Simulation summary

Formula, Space group, System, Functional, Result
PbZn₃Se₂Te₂, "Pm, monoclinic", -, DFT-PBEsol, E_form -0.40 eV/atom
Ta₂NbSi, "Ama2, orthorhombic", +1% equibiaxial strain in (010), DFT-HSE06, calculated band gap 0.00 eV
YAgOSe, "R3̄m, rhombohedral", -, DFT-PBEsol, Debye temperature from elastic constants 316.0 K
Na₂LiAs, "P6₃/mmc, hexagonal", -, DFT-PBEsol, volume 21.4 Å³ per atom